DFT results

Formula & Space group & Case & lab value & Theory & Remark & Result \\
\hline
URhIn & P-62m & - & - & HSE06 & - & density of states within about 0.2 eV of the Fermi level 0.649 states/eV per atom; spin polarisation near the Fermi level 11.05 %; largest spin moment on one atom 2.075 μB \\
Y2ZnIn & P4/mmm & - & - & AM05 & - & density of states within about 0.2 eV of the Fermi level 0.742 states/eV per atom; mean Fermi velocity 3.219 10⁵ m/s \\
PbCdSnTe3 & P3m1 & - & - & r²SCAN & - & density of states within about 0.2 eV of the Fermi level 0.022 states/eV per atom \\
Sc3Pd2Al4 & P-6 & with the lattice vectors of Sc3Pd2In4 & - & HISS+SOC & - & density of states within about 0.2 eV of the Fermi level 0.251 states/eV per atom \\
Cu8Ge & I4/mmm & at p = 10 GPa & - & r²SCAN & - & density of states within about 0.2 eV of the Fermi level 0.262 states/eV per atom \\
TiGaCl6 & R-3 & - & - & HSE06 & - & density of states within about 0.2 eV of the Fermi level 0.223 states/eV per atom; shear modulus (Hill average) 23.89 GPa; Young's modulus (Hill average) 54.68 GPa; elastic constant C11 48.92 GPa; elastic constant C12 1.62 GPa; elastic constant C13 17.48 GPa \\
Ca2LaIr & Cmcm & - & - & HSE03 & - & density of states within about 0.2 eV of the Fermi level 0.506 states/eV per atom \\
Y4Rh2Co2BC & I4/mmm & - & - & HSE06 & - & density of states within about 0.2 eV of the Fermi level 0.335 states/eV per atom; spin polarisation near the Fermi level 3.82 %; largest spin moment on one atom 1.535 μB \\
Ce2CN2O2 & P-3m1 & on the lattice of Sm2CN2O2 & - & LDA+U & - & density of states within about 0.2 eV of the Fermi level 1.958 states/eV per atom; spin polarisation near the Fermi level 85.65 %; largest spin moment on one atom 0.772 μB \\
Pd5Ag & P4/mmm & - & - & vdW-DF3-opt1 & - & density of states within about 0.2 eV of the Fermi level 1.738 states/eV per atom \\
UPtSn & P-62m & uniaxial [1-100] strain of +1.5% & - & PBEsol & - & density of states within about 0.2 eV of the Fermi level 2.449 states/eV per atom; spin polarisation near the Fermi level 73.99 %; largest spin moment on one atom 2.250 μB; energy relative to the unstrained cell 1.071 meV/atom; uniaxial stress, positive in tension 0.954 GPa \\
Mn3Si & Pm-3n & - & Mn3Si (Heusler type, Fm-3m): ordered moment 2 μB (for Mn, Mn I site, approximate) & LDA & - & density of states within about 0.2 eV of the Fermi level 1.485 states/eV per atom; spin polarisation near the Fermi level 27.78 %; largest spin moment on one atom 0.423 μB \\
MnP-type RuP & - & at p = 12 GPa & - & PBEsol & - & density of states within about 0.2 eV of the Fermi level 0.482 states/eV per atom \\
Hf3Cr2C2N3 & R3m & - & - & r²SCAN & - & density of states within about 0.2 eV of the Fermi level 0.272 states/eV per atom; spin polarisation near the Fermi level 24.29 %; largest spin moment on one atom 2.753 μB \\
SbTe3 & Cmcm & - & - & HSE06 & - & density of states within about 0.2 eV of the Fermi level 0.322 states/eV per atom \\
SmSF & P4/nmm & - & - & r²SCAN & - & density of states within about 0.2 eV of the Fermi level 0.779 states/eV per atom; spin polarisation near the Fermi level 99.18 %; largest spin moment on one atom 4.973 μB \\
La2Ni2SnSiAs2 & P4mm & +0.5% (001) biaxial strain & - & PBEsol & - & density of states within about 0.2 eV of the Fermi level 0.627 states/eV per atom; energy relative to the unstrained cell 0.487 meV/atom; mean in-plane stress, positive in tension 0.753 GPa \\
La3AuN3 & P4/mmm & - & - & rSCAN & - & density of states within about 0.2 eV of the Fermi level 0.255 states/eV per atom \\
AgMnF3 & Pm-3m & - & - & LDA (VWN) & - & density of states within about 0.2 eV of the Fermi level 0.212 states/eV per atom; spin polarisation near the Fermi level 70.21 %; largest spin moment on one atom 4.133 μB \\
TiNi5As & P4/mmm & - & - & vdW-DF2 & - & density of states within about 0.2 eV of the Fermi level 0.475 states/eV per atom \\
NpMn2Ge2 & I4/mmm & - & - & r²SCAN & not the ground state & density of states within about 0.2 eV of the Fermi level 0.506 states/eV per atom; spin polarisation near the Fermi level -36.38 %; largest spin moment on one atom 3.751 μB \\
1T-TaS2 & - & uniaxial [11-20] strain of +2% & - & HSE06+D3(BJ) & - & density of states within about 0.2 eV of the Fermi level 0.409 states/eV per atom; mean Fermi velocity 6.764 10⁵ m/s \\
W2N3Br3 & Pm & with the lattice vectors of W2N3I3 & - & OFR2 & - & density of states within about 0.2 eV of the Fermi level 0.445 states/eV per atom \\
Sr2Ir4InGe3 & P-4m2 & - & - & mBEEF & - & density of states within about 0.2 eV of the Fermi level 0.432 states/eV per atom \\